Relaxed structures from a DFT study of P on S's site in ZnS (F-43m)

They can include metastable forms, forms that only their symmetry keeps from distorting, and reference structures, such as a clean host or a free molecule. Many lattices were held, and may come from another functional. Learned potentials proposed many of the starting structures, and made any amorphous part.

A supercell with the defect (1 P, 107 S and 108 Zn atoms, charge -1), relaxed in r2SCAN:
216
Lattice="0 16.1704 0 -16.1704 0 0 0 0 16.1704" pbc="T T T"
Zn -5.364 -0.002 0.002
Zn -13.471 2.7 0.004
Zn -8.083 2.692 0
Zn -2.693 2.669 0.002
Zn -10.778 5.392 -0.001
Zn -5.387 5.387 0
Zn -0.003 5.383 0.003
Zn -13.479 8.088 0
Zn -8.088 8.082 -0.001
Zn -2.693 8.093 0.003
Zn -10.783 10.783 0
Zn -5.396 10.774 0.003
Zn -0.003 10.806 0.002
Zn -13.501 13.477 0.002
Zn -8.078 13.478 0.002
Zn -2.655 13.516 0.042
Zn -0.042 16.129 0.04
Zn -10.788 16.168 0.003
S -9.433 1.347 1.348
S -14.805 1.366 1.337
S -1.347 4.038 1.348
S -12.119 4.052 1.348
S -6.747 4.052 1.347
S -14.824 6.738 1.348
S -9.433 6.738 1.347
S -4.042 6.738 1.347
S -12.119 9.424 1.347
S -6.747 9.424 1.348
S -1.348 9.438 1.347
S -9.432 12.128 1.347
S -4.062 12.108 1.336
S -12.133 14.823 1.348
S -6.733 14.823 1.347
P -1.348 14.823 1.348
S -4.061 1.367 1.358
S -14.804 12.109 1.358
Zn -10.783 2.692 2.695
Zn -5.395 2.7 2.693
Zn -0.002 2.669 2.694
Zn -13.479 5.387 2.695
Zn -8.088 5.392 2.697
Zn -2.692 5.383 2.692
Zn -10.778 8.082 2.697
Zn -5.387 8.088 2.696
Zn -0.003 8.093 2.693
Zn -13.47 10.775 2.692
Zn -8.083 10.783 2.695
Zn -2.693 10.806 2.692
Zn -10.788 13.478 2.692
Zn -5.364 13.477 2.692
Zn -0.042 13.515 2.655
Zn -2.655 16.129 2.654
Zn -13.501 16.168 2.694
Zn -8.077 16.168 2.693
S -12.127 1.347 4.042
S -6.743 1.352 4.047
S -14.823 4.043 4.042
S -9.434 4.044 4.044
S -4.047 4.048 4.047
S -12.127 6.736 4.044
S -6.739 6.739 4.044
S -1.347 6.738 4.042
S -14.818 9.427 4.047
S -9.431 9.431 4.044
S -4.042 9.433 4.041
S -12.122 12.123 4.047
S -6.737 12.129 4.041
S -9.433 14.823 4.042
S -1.358 1.367 4.062
S -1.337 12.108 4.061
S -14.804 14.812 4.062
S -4.062 14.834 4.061
Zn -10.783 0 5.387
Zn -13.48 2.691 5.386
Zn -8.087 2.695 5.391
Zn -2.692 2.701 5.396
Zn -10.782 5.389 5.39
Zn -5.391 5.392 5.39
Zn 0 5.387 5.388
Zn -13.475 8.083 5.391
Zn -8.084 8.086 5.39
Zn -2.696 8.088 5.387
Zn -10.779 10.78 5.39
Zn -5.386 10.784 5.386
Zn -0.003 10.775 5.396
Zn -13.47 13.478 5.395
Zn -8.082 13.475 5.387
Zn -2.693 13.477 5.364
Zn -5.395 16.167 5.396
Zn -0.002 16.168 5.365
S -14.823 1.347 6.738
S -9.434 1.349 6.739
S -4.047 1.352 6.743
S -12.128 4.042 6.737
S -6.739 4.045 6.739
S -1.347 4.052 6.747
S -14.822 6.737 6.739
S -9.433 6.738 6.738
S -4.044 6.739 6.739
S -12.126 9.431 6.739
S -6.737 9.433 6.737
S -1.348 9.424 6.747
S -14.818 12.123 6.743
S -9.431 12.126 6.739
S -4.042 12.129 6.738
S -12.119 14.823 6.747
S -6.747 14.822 6.747
S -1.348 14.823 6.733
Zn -13.478 0 8.083
Zn -8.088 0.001 8.088
Zn -10.782 2.695 8.084
Zn -5.391 2.695 8.087
Zn 0 2.692 8.083
Zn -13.475 5.389 8.084
Zn -8.085 5.39 8.085
Zn -2.697 5.393 8.088
Zn -10.78 8.085 8.085
Zn -5.391 8.086 8.084
Zn 0.001 8.083 8.088
Zn -13.475 10.78 8.087
Zn -8.084 10.78 8.084
Zn -2.695 10.783 8.083
Zn -10.778 13.473 8.088
Zn -5.387 13.475 8.083
Zn -0.003 13.478 8.078
Zn -2.693 16.168 8.078
S -12.126 1.349 9.432
S -6.739 1.349 9.434
S -1.347 1.347 9.433
S -14.822 4.044 9.432
S -9.433 4.043 9.433
S -4.044 4.044 9.434
S -12.127 6.738 9.433
S -6.738 6.738 9.433
S -1.348 6.738 9.433
S -14.821 9.431 9.434
S -9.433 9.432 9.433
S -4.044 9.432 9.431
S -12.126 12.126 9.434
S -6.739 12.126 9.431
S -1.347 12.128 9.433
S -14.823 14.823 9.433
S -9.433 14.823 9.433
S -4.042 14.823 9.433
Zn -10.778 0.001 10.778
Zn -5.387 0 10.783
Zn -13.475 2.695 10.779
Zn -8.084 2.695 10.782
Zn -2.695 2.692 10.783
Zn -10.78 5.39 10.78
Zn -5.391 5.389 10.782
Zn 0.001 5.393 10.778
Zn -13.475 8.086 10.782
Zn -8.085 8.085 10.78
Zn -2.697 8.083 10.778
Zn -10.782 10.78 10.782
Zn -5.391 10.78 10.779
Zn 0 10.783 10.783
Zn -13.478 13.475 10.783
Zn -8.088 13.473 10.777
Zn -2.693 13.478 10.788
Zn -0.003 16.168 10.788
S -9.431 1.349 12.126
S -4.042 1.347 12.127
S -14.818 1.352 12.122
S -12.126 4.045 12.126
S -6.737 4.042 12.128
S -1.348 4.052 12.119
S -14.822 6.739 12.127
S -9.433 6.738 12.127
S -4.044 6.737 12.126
S -12.128 9.433 12.128
S -6.739 9.431 12.126
S -1.347 9.424 12.119
S -14.823 12.129 12.127
S -9.434 12.127 12.126
S -4.047 12.123 12.122
S -12.119 14.823 12.119
S -6.747 14.823 12.118
S -1.347 14.823 12.133
Zn -8.083 0 13.478
Zn -10.779 2.695 13.475
Zn -5.387 2.691 13.479
Zn -0.003 2.7 13.47
Zn -13.475 5.392 13.475
Zn -8.084 5.389 13.476
Zn -2.696 5.388 13.479
Zn -10.782 8.086 13.475
Zn -5.391 8.083 13.475
Zn 0 8.088 13.479
Zn -13.479 10.784 13.479
Zn -8.087 10.78 13.475
Zn -2.692 10.775 13.47
Zn -10.783 13.475 13.478
Zn -5.396 13.478 13.47
Zn -0.002 13.477 13.501
Zn -13.47 16.168 13.47
Zn -2.694 16.168 13.501
S -6.738 1.347 14.824
S -12.122 1.352 14.818
S -1.337 1.366 14.803
S -14.818 4.048 14.818
S -9.431 4.044 14.822
S -4.042 4.043 14.824
S -12.127 6.739 14.822
S -6.739 6.736 14.822
S -1.347 6.738 14.824
S -14.824 9.433 14.824
S -9.434 9.431 14.821
S -4.047 9.427 14.818
S -12.127 12.129 14.823
S -6.743 12.123 14.818
S -1.358 12.109 14.804
S -14.803 14.834 14.804
S -9.433 14.823 14.823
S -4.062 14.812 14.804
